Calculated properties

Compound	System	Functional	Remark	Reactive adsorption energy from the gas (negative if exothermic) [eV]
HBr adsorbed on hydroxylated tetragonal SrTiO$_{3}$(001), SrO-terminated, with 3.3 OH bridging two Sr and 3.3 lattice OH per nm²	coverage 0.83 per nm², reacted: split into Br (on Sr) and H (on O), 1 Br-H bond opened	r²SCAN+rVV10	not checked against measurements; the real surface's reconstruction is left out; the surface is metastable, as it has a lower form; other products may be lower	-2.34